DFT results

| Formula | System | Method | min. d(Nb–Nb), intracluster [Å] | Nearest-neighbor distance to a surface O atom [Å] | Overall charge state of the cluster from Bader charge analysis [e] | μ_spin(cluster), Hirshfeld [μB] | Cluster/support interaction energy with the isolated cluster kept at its adsorbed geometry (positive for attraction) [eV] |
|---|---|---|---|---|---|---|---|
| 6-atom Nb nanocluster on the clean (101̄0) face of wurtzite-type ZnO | most stable isomer not lying flat on the surface | r²SCAN+rVV10 | 2.32 | 2.11 | 2.85 | 0.2 | 9.57 |